First-principles data

| Crystal | Symmetry | System | Theory | Calculated band gap [eV] |
|---|---|---|---|---|
| HfVSiGe | Pmm2 | biaxially strained by +3.6% in the (001) plane | DFT-PBEsol | 0.0 |
| Ca3SbPO8 | R3m | - | r2SCAN+rVV10 | 3.9 |